Simulation summary

W2Mo3Se10, two-dimensional structure
functional: TASK
VBM depth below vacuum: 5.30 eV

Mg2Cd3S3Se2 (space group Imm2), (100) surface, 4.2 Å film
functional: SG4
VBM depth below vacuum: 5.70 eV

CaPtH4(110) (space group Immm, #71), 12.0 Å thick film
functional: HSE06 hybrid DFT
VBM depth below vacuum: 6.02 eV

Cs2ThCl6 (space group Fm-3m), (111) surface, 12.3 Å film
functional: HSEsol
VBM depth below vacuum: 8.05 eV

CdHgS2(100) (space group P-4m2, #115), 6.2 Å thick film
functional: HISS
VBM depth below vacuum: 6.54 eV

YAgS2, (001)-oriented slab, ~12 Å thick, indexed on the ordered crystal's axes, outermost S replaced by Se
functional: DFT (PBEsol)
VBM depth below vacuum: 5.59 eV

Rb2NiBr5(100) (space group I4mm, #107), 18.6 Å thick film
functional: HISS
VBM depth below vacuum: 7.36 eV

VOF3, neutral vacant O site in a sheet, 40-site supercell
functional: r2SCAN meta-GGA
remark: doubtful
VBM depth below vacuum: 7.07 eV

CdHgTe2(11-20) (space group P3m1, #156), 9.2 Å thick film
functional: HSE06 hybrid DFT
VBM depth below vacuum: 5.68 eV

InSiS3 (space group C2/m), sheet, 1 layer
functional: HSE06+D3
remark: doubtful: this method may have relaxed the cell to another structure than the given one
VBM depth below vacuum: 6.39 eV

Ga3NP2(100) (space group I-4m2, #119), 5.5 Å thick film
functional: PBEsol+D3
VBM depth below vacuum: 4.90 eV

perovskite BiInO3(010) (space group Pna2_1, #33), 11.3 Å thick film
functional: HSE06 hybrid DFT
VBM depth below vacuum: 6.31 eV

PbMn2Br6 (space group C2/m, #12), two-dimensional structure, 1-layer-thick film
functional: DFT-LDA
VBM depth below vacuum: 6.23 eV

Sc5Ga2N7(001) (space group C2/m, #12), 13.7 Å thick film
functional: r2SCAN meta-GGA
VBM depth below vacuum: 3.75 eV

Bi2Sb2TeSe5, sheet
functional: r2SCAN meta-GGA
remark: doubtful
VBM depth below vacuum: 5.79 eV

CaMnF6 (space group Fm-3m), (001) surface, 8.1 Å film
functional: DFT (PBEsol)
VBM depth below vacuum: 8.12 eV

BaTlSb(10-10) (space group P6_3mc, #186), 4.2 Å thick film
functional: r2SCAN meta-GGA
VBM depth below vacuum: 3.64 eV

Mg2BrI3 (space group Pm, #6), two-dimensional structure, 1-layer-thick film
functional: rVV10
VBM depth below vacuum: 6.42 eV

MgZnTe2(100) (space group Pna2_1, #33), 11.4 Å thick film
functional: HSE06 hybrid DFT
VBM depth below vacuum: 6.05 eV

BeCdSe2(110) (space group Pmc2_1, #26), 13.5 Å thick film
functional: DFT (PBEsol)
VBM depth below vacuum: 5.74 eV

BaCdS2(001) (space group Pnma, #62), 6.9 Å thick film
functional: HSE06 hybrid DFT
VBM depth below vacuum: 6.61 eV

Ge2SeTe(11-20) (space group R3m, #160), 4.1 Å thick film
functional: r2SCAN meta-GGA
VBM depth below vacuum: 5.06 eV

Li2BaGeO4(100) (space group I-42m, #121), 8.1 Å thick film
functional: BEEF-vdW
VBM depth below vacuum: 6.15 eV

YInSe3(100) (space group P2_1/m, #11), 7.0 Å thick film
functional: HSE12
VBM depth below vacuum: 6.41 eV